DFT results

r²SCAN+rVV10 run on MgAl(BO3)(CO3) (P2/c) finished: density ρ = 3.34 g/cm3, signed distance to the hull of all other phases (positive above) = 41 meV/atom, E_coh = 6.26 eV atom⁻¹
r2SCAN meta-GGA run on (0001) PtTe surface (R-3m) finished: surface energy σ = 0.14 J/m2
HSE06 hybrid DFT run on ordered Ge0.9Si0.1 (Cmcm) finished: calculated electronic band gap = 0.70 eV
r²SCAN+rVV10 run on La2S3 (Pnma) finished: calculated minimum direct energy gap = 1.28 eV; vs experiment: La2S3 (γ, Th3P4-defect structure, I-43d): optical gap 2.8 eV
Boltzmann equation in r²SCAN run on YbTa2O6 (Pnma), temperature: 300 finished: κl,avg at room temperature (r²SCAN) = 7.06 W m⁻¹ K⁻¹, lattice thermal conductivity along the least conductive direction at room temperature (BTE, r2SCAN) = 5.33 W m⁻¹ K⁻¹, lattice thermal conductivity anisotropy ratio κ_max/κ_min at room temperature (BTE, r2SCAN) = 1.90, r2SCAN average phonon linewidth-to-frequency ratio at room temperature = 1.7 %, relative coherence contribution to the lattice thermal conductivity at room temperature (BTE, r2SCAN) = 6.20 %
rev-vdW-DF2 run on Bi2AsTe2SI3 (P3m1) finished: density ρ = 6.26 g/cm3, signed distance to the hull of all other phases (positive above) = 26 meV/atom
r2SCAN meta-GGA run on Tm2Zr5Nb (Amm2) finished: E_f = 0.09 eV atom⁻¹
r2SCAN meta-GGA run on Ag5CdSi (P4/mmm) finished: magnetic moment per atom = 0.00 Bohr magnetons per atom
r2SCAN meta-GGA run on Ta3Sb (Pm-3n), (321) surface finished: surface energy σ = 2.14 J/m2
Boltzmann equation in r²SCAN run on ZnGa2GeN4 (Pmn2_1), temperature: 300 finished: κl,avg at room temperature (r²SCAN) = 90.1 W m⁻¹ K⁻¹, lattice thermal conductivity along the least conductive direction at room temperature (BTE, r2SCAN) = 87.95 W m⁻¹ K⁻¹, lattice thermal conductivity anisotropy ratio κ_max/κ_min at room temperature (BTE, r2SCAN) = 1.06, r2SCAN Boltzmann-equation mean phonon linewidth relative to frequency at room temperature = 0.45 %, relative coherence contribution to the lattice thermal conductivity at room temperature (BTE, r2SCAN) = 0.24 %
HSE06 hybrid DFT run on XeF2 (I4/mmm) finished: calculated minimum direct energy gap = 4.30 eV, calculated band gap including spin-orbit coupling = 3.93 eV
DFT (PBEsol) run on La2YMg2 (I4/mmm) finished: volume per atom = 29.4 Å³/atom
Meep, on r²SCAN run on W5Pd2Si10Bi2 (I4/mmm) finished: extinction ratio of the wire grid at 365 nm = 46.2 dB, wire-grid transmittance T at λ = 365 nm = 61 %
HSE06+D3 run on Zn4GaSbTe4 (R3m) finished: calculated electronic band gap = 1.71 eV
r2SCAN meta-GGA run on Bi12TiO20 (I23), (110) surface (remark: may be polar) finished: surface energy σ = 0.68 J/m2
HSE06 hybrid DFT run on Zn4SeS3 (R3m) finished: magnetic moment per atom = 0.00 Bohr magnetons per atom